First-principles data

NiAs-type chromium antimonide (10-10) in P6₃/mmc, No. 194, 10.4 Å slab by r²SCAN (remark: doubtful: a reported test of magnetic order or of stability may not show what is said of it) => total magnetic moment per atom 1.54 μB per atom